With HSE06 with spin–orbit coupling, we obtain for Zn0.125Cd0.875S0.5625Te0.4375/GaAs0.1875Sb0.8125 on InAs(110) a valence-band edge of Zn$_{0.125}$Cd$_{0.875}$S$_{0.5625}$Te$_{0.4375}$ above that of GaAs$_{0.1875}$Sb$_{0.8125}$ of -1.105 eV, a calculated band gap E$_g$ of Zn$_{0.125}$Cd$_{0.875}$S$_{0.5625}$Te$_{0.4375}$ of 1.356 eV and a calculated band gap E$_g$ of GaAs$_{0.1875}$Sb$_{0.8125}$ of 0.377 eV.